With r2SCAN, we obtain for CdTiO₃ [Pnma] (-0.8% axial strain in the [001] direction) (remark: doubtful) an effective mass of electrons of 0.89 m0.